With DFT (PBEsol), we obtain for SnGe$_4$S$_2$Se$_3$ [R3m] an a of 3.907 Å and a unit cell dimension c of 49.34 Å.
With DFT-LDA, we obtain for AlCuRu [F$\bar{4}$3m] a B$_0$ of 172 GPa.
Calculations on germanium incorporated on the arsenic sublattice (Ge$_\text{As}$) (site 3 of 4) in ordered In$_{0.25}$Ga$_{0.75}$As [Pm] (1 in 16) with SevenNet-0 (machine-learned potential) yield a substitutional energy of 0.71 eV.
Calculations on beryllium incorporated on the ruthenium sublattice (Be$_\text{Ru}$) in orthorhombic RuB$_2$ (1 in 8) with DFT (PBEsol) yield a substitutional energy of 2.26 eV.
With DFT (PBEsol), we obtain for neutral interstitial aluminum (Al$_\text{i}$) in Ta$_2$AlLaO$_8$ [Cm] (24-atom cell) a net spin magnetic moment per cell of 0.994 μ_B and a maximum site-projected spin moment of 0.183 μ_B.
With r2SCAN meta-GGA, we obtain for a neutral titanium antisite on the bismuth site (Ti$_\text{Bi}$) in BiPd$_6$Ti [P4/mmm] (32-atom cell, from the pure elements) a defect formation energy of -1.52 eV.
With PBEsol+DMFT, we obtain for Al$_2$AuTi [P4/mmm] a maximum long-time d-shell magnetic moment in the paramagnetic phase of 0.172 μ_B, a max. d-shell μ$_{inst}$ of 1.668 μ_B and a quasiparticle mass enhancement 1/Z of 1.155.
With r2SCAN meta-GGA, we obtain for In substituting for Sb in LaRhNiSnSb [Cmme] (1 in 6) an a of 6.274 Å, a b-axis lattice constant of 6.282 Å, a unit cell dimension c of 10.52 Å, an average distance from the dopant site to its 5 nearest neighbors of 2.667 Å and a change in cell volume per atom of 0.338 %.
With BEEF-vdW, we obtain for the (100) surface of PdAuAg [C2] (9.2 Å film) (remark: doubtful: it includes the strain energy of another functional's geometry) a surface energy σ of 0.92 J/m^2.
With MACE-MPA-0 (machine-learned potential), we obtain for indium incorporated on the tin sublattice (In$_\text{Sn}$) (next to 1 Ge and 3 Sn) in Sn$_5$Ge$_7$ [P3] (1 in 15) a substitutional energy of 0.34 eV.
With N12, we obtain for carbon incorporated on the nitrogen sublattice (C$_\text{N}$) (site 2 of 4) in Ga$_5$N$_4$As [R3m] (1 in 16) a DOS within ~0.4 eV of E$_F$ of 0.064 states/eV per atom.
Calculations on chlorine incorporated on the selenium sublattice (Cl$_\text{Se}$) (next to 3 Cd and 1 Ga) in GaCd$_2$AgS$_2$Se$_2$ [Cm] (1 in 8) with DFT (PBEsol) yield a substitutional energy of -0.11 eV.
With SevenNet-l3i5 (machine-learned potential), we obtain for W$_2$Cr$_5$V [C2] a polycrystalline shear wave velocity of 2.401 km s⁻¹ and a Debye temperature Θ$_D$ from the average sound velocity of 344.2 K.
With vdW-DF, we obtain for a (001) slab of Sn$_2$AgAu [P2$_1$/m] (14.1 Å film) a vacuum work function of 3.99 eV.
With PBEsol+DMFT, we obtain for the (110) surface of Sc2ZrCo3 [P4/mmm] (8.8 Å film) a maximum long-time d-shell magnetic moment in the paramagnetic phase of 0.382 μ_B, a max. d-shell μ$_{inst}$ of 1.457 μ_B and a quasiparticle mass enhancement 1/Z of 1.435.
With DFT-LDA, we obtain for a (001) film of NiSi (about 11 Å thick, with Ir for the outermost Ni) a DOS within ~0.2 eV of E$_F$ of 0.364 states/eV per atom.
With DFT-LDA, we obtain for a (0001)-oriented film of Mo$_2$Ti$_3$ (about 9 Å thick ({111} on the underlying cubic axes), with Mn for the outermost Ti) a vacuum work function of 4.82 eV.
With DFT-LDA, we obtain for ordered CdS$_{0.75}$Te$_{0.25}$ [Cm] (remark: doubtful: it includes the strain energy of another functional's geometry) an enthalpy of formation of -0.54 eV atom⁻¹.
Calculations on the (11-20) surface of LiNbO2 [R3m] (8.7 Å film) with r2SCAN+D3(BJ) yield a surface energy σ of 2.80 J/m^2.
Calculations on SrO$_6$Cl$_2$ [Fdd2] with DD-r2SCANH yield a calculated widest DOS gap near the Fermi level E$_F$ of 9.418 eV and a calculated HOMO-LUMO energy gap ΔE$_{HL}$ of 9.418 eV.
With DFT (PBEsol), we obtain for a (100) film of LuFe4Ge2 (about 10 Å thick, with Si for the outermost Ge) a mean nearest-neighbour distance of 2.369 Å, a thickness between the outermost atoms of 10.04 Å and a first-neighbor distance from a substitutional site to the film's host atoms of 2.263 Å.
With vdW-DF3-opt1, we obtain for Cu$_3$Pt$_2$ [C2/m] a DOS within ~0.4 eV of E$_F$ of 0.613 states/eV per atom.
Calculations on a neutral La-on-Ir antisite in La8Ir3Te4Se [R-3m] (32-atom cell) with r2SCAN meta-GGA yield a DOS within ~0.4 eV of E$_F$ of 0.713 states/eV per atom.
With HSE06 hybrid DFT, we obtain for Na$_3$Fr$_2$Br$_5$ [C2/m] an enthalpy of formation of -1.78 eV atom⁻¹.
Calculations on hexagonal antiperovskite Ba$_3$NaN with WC (remark: doubtful: it includes the strain energy of another functional's geometry) yield an enthalpy of formation of -0.36 eV atom⁻¹.
Calculations on Zn substituting for Ga in InGaAl2O6 [R3m] (1 in 4) with PET-OMat-S+D3(BJ) (machine-learned potential) yield a substitutional energy of 2.44 eV.
With r2SCAN meta-GGA, we obtain for Ni$_5$Pt$_2$Fe$_2$Mn [C2/m] a DOS within ~0.4 eV of E$_F$ of 0.558 states/eV per atom, a spin polarization near the Fermi level of -47.14 % and a maximum site-projected spin moment of 3.717 μ_B.
With PET-OMat-S (machine-learned potential), we obtain for arsenic incorporated on the ruthenium sublattice (As$_\text{Ru}$) in Al$_3$Ru$_2$ [I4/mmm] (1 in 10) a substitutional energy of 2.14 eV.
Calculations on zirconium incorporated on the calcium sublattice (Zr$_\text{Ca}$) in Ga$_4$Au$_2$YCa [Amm2] (1 in 4) with OFR2 (remark: doubtful: it includes the strain energy of another functional's geometry) yield a substitutional energy of 0.69 eV.
Calculations on a neutral platinum vacancy (V$_\text{Pt}$) in PtTi$_2$ScN [I4/mcm] (30-atom cell, from the pure elements) with r2SCAN meta-GGA yield a defect formation energy of 4.53 eV.
With PBE0@PBE, we obtain for a (11$\bar{2}$0) slab of BeMgSe$_2$ [P3m1] (11.6 Å film) an ionization energy of 6.75 eV.
With vdW-DF-cx, we obtain for a (110) slab of MnP-type VS (4.1 Å film) a vacuum work function of 4.25 eV.